Calculated properties

| Formula | Symmetry | System | Functional | Strain averaged over the two transverse directions [%] |
|---|---|---|---|---|
| ordered In₀.₅Ga₀.₅P | P3m1 | -0.75% uniaxial strain along [1-100] | r2SCAN meta-GGA | 0.185 |